Calculated properties

Crystal & Space group & Functional & Average volume per atom [A^3/atom] \\
\hline
TlTa2S4 & Imm2 & DFT (r2SCAN) & 22.7 \\